Simulation summary

crystal; symmetry; case; method; lowest zone-centre optic mode frequency (negative when imaginary) [cm-1]
monoclinic Ca5O4Se; C2/m; -; SevenNet-l3i5 (machine-learned potential); 100.7
tetragonal HfInPd2; P4/mmm; under biaxial strain of +1.6% in the (001) plane, other dimensions fixed; MACE-MPA-0 (machine-learned potential); 59.86
rhombohedral CaN2Zr; R-3m; -; LDA; 153.2
LaRuGeSi; P21/m; -; HSE; 78.28